Simulation summary

CaZnAs (C2/m), (010) surface, 8.4 Å film
functional: TM
electron affinity: 2.8 eV